Simulation summary

Q: What does RPBE ΔSCF on r²SCAN+rVV10 geometries give for a W atom (in F3W; bonded to 3 F, and to 2 W of the surface) of the adsorbed product of the step WF4* → WF3* + F* (earlier: WF6 dissociates at its bond to F, then the fragment gives F to the face) on adsorbate-free W (110) facet (adsorbate coverage of 0.88 per nm²) (remark: its lab check passed, but had no case like this; the product may have lower forms; less sure for a transition metal in a compound)?
A: The BE(W 4f7/2) relative to the Fermi edge with single-line experimental calibration is 31.92 eV and the ΔBE(W 4f7/2) vs. the substrate peak is 0.53 eV.